β-Si3N4 (space group P63/m), Si on N's site next to a vacancy of N, in its lowest form at each charge / DFT (r2SCAN) (remark: not checked against measurements) / lowest principal value of the elastic dipole tensor for q = -2, EF = E_VBM (positive = expansive): -2.0 eV / elastic dipole P_mid (intermediate eigenvalue, positive for outward expansion of the crystal), charge -2, EF = VBM: 20.0 eV / P1 in the -2 charge state for EF = Ev (elastic dipole principal values ordered P1 ≥ P2 ≥ P3, positive for dilatation of the crystal): 35.3 eV
GaEt3 adsorbed on TiN(111), with a full layer of NH in the places of the next N, coverage 1.08 per nm², intact / r2SCAN+rVV10 (remark: an idealized termination) / surface preparation energy (distortion to the adsorption geometry): 0.01 eV / energy cost of distorting the adsorbate from its free geometry to its adsorbed geometry: 0.02 eV / interaction energy between the deformed adsorbate and the deformed surface: -0.86 eV / nonlocal vdW term of the adsorption energy: -0.59 eV
reaction of adsorbed HCOOH with adsorbed O to give adsorbed HCOO and adsorbed OH on Mo(110) pre-covered with 10.7 O atoms per nm², slab cell with a surface area of 1.12 nm² / rev-vdW-DF2 (remark: this method missed its lab check on clean surfaces' barriers; the layer rearranges into a lower form than its reference; the layer has a lower arrangement that the search missed) / ETS − EIS, with the reactants adsorbed separately as the initial state: 0.26 eV
m-HfO2 (space group P21/c) with substitutional Y at 12.5% and Ti at 6.25% of cation sites plus charge-compensating vacancies at 3.12% of O sites, fully relaxed, single Hf26Y4Ti2O62 SQS / r2SCAN+rVV10 / effective coordination of Y atoms: 6.4 / average bond length of Y: 2.247 angstrom / effective coordination of Hf atoms: 6.6 / average bond length of Hf: 2.123 angstrom / effective coordination of Ti atoms: 5.3 / average bond length of Ti: 1.957 angstrom
B at the Σ7 (321)[-111] symmetric tilt grain boundary in fcc Ir, one solute atom per 0.83 nm² / RPBE (remark: only its sign in r2SCAN was checked against measurements) / free-surface minus interface segregation energy per solute atom (Rice-Wang, negative = embrittling), with the solute at its as-cleaved surface site: 0.03 eV
Si2Cl6 on Si-CH3-terminated α-cristobalite SiO2(101) (4.9 Si-CH3 per nm²), adsorbed as the whole molecule, 0.61 per square nanometre / r2SCAN+rVV10 / shortest non-bonded adsorbate Cl to surface H distance: 2.88 angstrom / maximum adsorption-induced Si–Cl bond length change: 0.005 angstrom / largest adsorption-induced change in Si-Si bond length: 0.003 angstrom
cubic platinum dialuminide (space group Fm-3m), nitrogen interstitial migration, P_NH3 = P_H2 = 1 bar, hypothetical dilute solution with compound formation suppressed / r2SCAN+rVV10 + harmonic transition-state theory on rescaled r2SCAN geometries and vibrations (remark: not checked against measurements; a lower, broken-up form of the interstitial isn't counted) / log₁₀[Φ/(atoms m⁻¹ s⁻¹)] at 100 °C: -7.2 / log₁₀[Φ/(atoms m⁻¹ s⁻¹)] at 400 °C: 6.8 / log₁₀[Φ/(atoms m⁻¹ s⁻¹)] at 800 °C: 13.5
glassy InGaZnO4, In atom (bonded to 5 O and 1 H; to 6 O without the defect; 1.90 Å from the defect) at an O vacancy holding two H (charge 0; as two H on metals; the missing O was bonded to 3 In and 1 Zn; nearest metals Zn at 1.9 Å, In at 2.2 Å, In at 2.2 Å, In at 2.3 Å and Zn at 3.0 Å) / DFT (r2SCAN) (remark: such values missed their lab check, which had only other elements; a learned potential made the glass) / ¹¹⁵In quadrupolar coupling constant C_Q: -141 MHz / EFG tensor asymmetry: 0.88
amorphous ternary oxide containing gallium and zinc in a mole ratio of 1 to 1, Ga atom (neighbours O at 1.82, 1.84, 1.84 and 1.95 Å; nearest metal Ga at 2.89 Å; 3.9 Å from the defect) at an O vacancy (charge +1; the missing O was bonded to 2 Ga and 1 Zn; nearest metals Ga at 1.8 Å, Zn at 2.0 Å, Ga at 2.7 Å, Ga at 3.5 Å and Ga at 3.6 Å) / DFT (r2SCAN) (remark: a learned potential made the glass; this form is never the stable one in HSE06) / s-like net spin within the atom's PAW radius: 0.001 electrons / l = 1 projected spin population in the atom's PAW augmentation sphere: -0.001 electrons / net spin of d character in the atom's projector augmented-wave sphere: 0.002 electrons
an O vacancy near the interface of amorphous HfO2 on amorphous InGa3Zn2O8, 6.3 Å into the amorphous InGa3Zn2O8 from interface 1, total charge +1, reaction: H in the O vacancy → the vacancy + H on a nearby anion / HISS (remark: one path at one site in one model; not checked against measurements) / forward barrier height: 1.36 eV
gas-phase insertion WH2Cp2 + SiH2 → WH(SiH3)Cp2 / ωB97X-D3(BJ) / reaction entropy ΔSr (298 K, 1 bar): -157.6 J/(mol K) / ΔZPE of reaction: 16.5 kJ mol⁻¹
F-covered Ge(111), reaction H2(g) + F* → H* + HF(g) (exchange with a surface group; the two bonds swap partners) at a surface Ge atom, 1.25 nm² cell / rev-vdW-DF2//r2SCAN+rVV10 (remark: not checked against measurements; a state may be no true minimum) / reverse reaction barrier relative to the adsorbed product state: 1.56 eV